DFT results

At the ωB97M-V//ωB97X-D3(BJ) level, the gas-phase dissociative ionization e⁻ + ZnMe(NSi2H6) → ZnMe⁺ + NSi2H6 + 2 e⁻ (remark: not checked against measurements) shows a reaction threshold energy from thermochemistry at 0 K of 11.33 eV.
According to ωB97M-V//ωB97X-D3(BJ), the gas-phase dissociative electron attachment e⁻ + InH2(OMe) → InH2 + OCH3⁻ (remark: not checked against measurements) has a reaction threshold energy from thermochemistry at 0 K of 1.83 eV.
At the ωB97M-V//ωB97X-D3(BJ) level, the gas-phase dissociative electron attachment e⁻ + P(iPr)Cl2 → PCl2 + iPr⁻ (remark: not checked against measurements) shows a reaction threshold energy from thermochemistry at 0 K of 3.13 eV.
At the r²SCAN-D4//ωB97X-D3(BJ) level, the fragmentation of gaseous WF₃(OH) into WF₃ and OH⁻ upon electron capture (remark: not checked against measurements; a ground state's spin is unsure) shows a reaction threshold energy from thermochemistry at 0 K of 2.99 eV.